TiHfN(100) slab (space group #31), 7.8 Å thin film / DFT (PBEsol) / surface energy 2.70 J/m2
KLiTe (space group P4/nmm), Cd substituting for Li, under +1.5% of biaxial strain in the (001) plane, 1 in 8 / WC (remark: doubtful: it includes the strain energy of another functional's geometry) / substitution energy 2.18 eV
HfVO4, (110) film, about 7 Å thick ({100} on the underlying tetragonal axes) / hybrid DFT (HSE06) / largest spin moment on one atom 0.980 μB
HfSeTe (space group P3m1), neutral Hf vacancy (next to 6 Se), 36-atom cell, from the pure elements / PBE+D3(BJ) / formation energy 6.56 eV